Computed values

Formula & Case & Theory & Remark & Fracture-surface segregation energy of an interstitial solute relative to bulk MoSi2, solute on the MoSi2 side (negative if bound) [eV] \\
\hline
interstitial N at the coincidence interface of tetragonal MoSi2(110) with O-terminated α-quartz SiO2(0001) & one solute atom per 1.59 nm², matched at 9:7 surface cells, rotated by 19°, SiO2 strained by 4.4% and 4% & r2SCAN meta-GGA & not checked against measurements; an idealized interface, with no sites tried inside the SiO2; the partner has distorted; the conductor would break within itself first; the fracture surfaces are metastable; the bare oxygen-rich face may have a lower form & -4.60 \\